Simulation summary

## first transition state in the aqueous oxidation of the Si-Ge bond of Si(OH)-Ge at a corner of a ten-atom cage cut from silicon and capped with H, as on a (111) face, with Si elsewhere (a cluster model of SiGe) by peracetic acid, 3 further explicit waters, etchant at 1 mol/L, multistep oxidation; at this point: Si-O forms and H transfer
B3LYP-D4/C-PCM results
Si–Ge(leaving group) distance: 2.494 angstrom
absolute value of the imaginary frequency: 104 1/cm
d(Si–O) of the forming bond: 2.178 angstrom
bond angle between the attacking and departing groups: 175 °

## the first transition state in the aqueous cleavage of the Si-Ge bond of SiH2(GeH3)-GeH3 (a cluster model of SiGe) by HF2⁻, no further explicit waters, etchant at 1 mol/L, associative path; at this point: Si-F forms
B3LYP-D4/C-PCM results
Si–Ge(leaving group) distance: 2.594 angstrom
absolute value of the imaginary frequency: 151 1/cm
d(Si–F) of the forming bond: 1.772 angstrom
bond angle between the attacking and departing groups: 178 °

## 2nd intermediate in Si-Ge cleavage with HF<sub>2</sub>⁻(aq) as the etching species and the Si(GeH<sub>3</sub>)(OH)<sub>2</sub>-GeH<sub>3</sub> cluster standing in for SiGe, 4 further explicit waters, etchant at 1 mol/L, associative path; at this point: with the bond broken and a new group on the center
B3LYP-D4/C-PCM results
Si–Ge(leaving group) distance: 4.258 angstrom
new Si–F bond length: 1.631 angstrom
angle between the newly formed bond and the leaving-group bond: 81 °

## second intermediate in the aqueous cleavage of the Si-Ge bond of SiH(GeH3)2-GeH3 (a cluster model of SiGe) by F⁻ with NH4⁺, 3 further explicit waters, etchant at 1 mol/L, its parts already together, associative path; at this point: with the bond broken and a new group on the center
B3LYP-D4/C-PCM results
Si–Ge(leaving group) distance: 3.556 angstrom
new Si–F bond length: 1.698 angstrom
angle between the newly formed bond and the leaving-group bond: 163 °